{"formula": "Ta2CrO6", "sg": "P2_1/c", "xc": "r2SCAN+U", "mean net atomic charge of Cr from Bader analysis [e]": 1.62, "mean net atomic charge of Ta from Bader analysis [e]": 3.03, "mean net atomic charge of O from Bader analysis [e]": -1.28}
{"formula": "In2Zn2Ag", "sg": "P4/mbm", "xc": "r2SCAN", "ρλ along the worst axis [×10⁻¹⁶ Ω m²]": 11.4}